First-principles data

Task: estimate the mBEEF result for Ga5AlPNAs4 (No. 8) (remark: doubtful: it includes the strain energy of another functional's geometry).
Answer: mixing enthalpy with respect to Cm Ga5AlN2As4 and Cm Ga5AlP2As4 23.17 meV atom⁻¹